Simulation summary

* Ti5Ag (P-6m2): PET-MAD-S 1.6 (machine-learned potential) formation energy per atom 0.05 eV per atom
* BaZnAuGa2 (Imm2): DFT-r2SCAN formation energy per atom -0.53 eV per atom
* AlPd2Ca (Pmmn): DFT-r2SCAN formation energy per atom -0.80 eV per atom
* ZnPt3 (P4/mmm): r2SCAN+rVV10 formation energy per atom -0.30 eV per atom
* TiSc2N3 (Immm): PET-OMAD-S (machine-learned potential) formation energy per atom -2.06 eV per atom
* ordered FrMg0.5Zn0.5I3 (P-3m1): DFT-r2SCAN formation energy per atom -1.40 eV per atom
* In2As (P6_3/mmc): r2SCAN+SOC formation energy per atom 0.03 eV per atom
* AlRbGeBr6 (P312): MS0 formation energy per atom -1.21 eV per atom
* Al4CoNiIr2 (Cmmm): DFT-r2SCAN formation energy per atom -0.81 eV per atom
* ZrYC2 (P4/mmm): r2SCAN+D3(BJ) formation energy per atom -0.56 eV per atom
* GaAgBa2 (R3m): DFT-r2SCAN formation energy per atom -0.34 eV per atom
* NbZrC2 (R-3m): DFT-HSE06 (remark: doubtful: it includes the strain energy of another functional's geometry) formation energy per atom -0.88 eV per atom
* InGa2AlO6 (R-3): DFT-r2SCAN formation energy per atom -2.23 eV per atom
* TiIr2Cu (P4/mmm): r2SCAN+SOC formation energy per atom -0.56 eV per atom
* Zn2MgSrF8 (Cmmm): DFT-PBEsol formation energy per atom -2.95 eV per atom
* Bi3ScS6 (R-3): SevenNet-l3i5 (machine-learned potential) formation energy per atom -0.71 eV per atom
* AgBa2As (R-3m): DFT-r2SCAN formation energy per atom -0.84 eV per atom
* In3GaP3As (Amm2): DFT-r2SCAN formation energy per atom -0.39 eV per atom
* Zn3Ge3P3Sb2As (Cm): DFT-PBEsol formation energy per atom -0.09 eV per atom
* CuAu-ordered InAgSe2: DFT-r2SCAN formation energy per atom -0.52 eV per atom [observed: InAgSe2 (I-42d): formation enthalpy = -241.8 kJ/mol]
* SnZnZr6 (Pm-3): DFT-r2SCAN formation energy per atom -0.26 eV per atom
* Tl2In3Br3I2 (C2/m): WC (remark: doubtful: it includes the strain energy of another functional's geometry) formation energy per atom -0.67 eV per atom
* ordered Si0.75Sn0.25 (Pm-3m): DFT-HSE06 formation energy per atom 0.78 eV per atom
* Cu5Ge (R32): PET-OMat-S (machine-learned potential) formation energy per atom -0.01 eV per atom